- CuCo<sub>2</sub>P<sub>2</sub>O<sub>8</sub> (P2<sub>1</sub>/c, monoclinic): r²SCAN+U ΔH<sub>f</sub> -1.93 eV per atom
- CaGa2O4 (P21/c): r²SCANh ΔH<sub>f</sub> -2.47 eV per atom
- HfTiN (C2/m): DFT-r2SCAN ΔH<sub>f</sub> -1.32 eV per atom
- Rh<sub>3</sub>HfGe<sub>2</sub> (P6<sub>3</sub>/mmc, hexagonal): DFT-r2SCAN ΔH<sub>f</sub> -0.79 eV per atom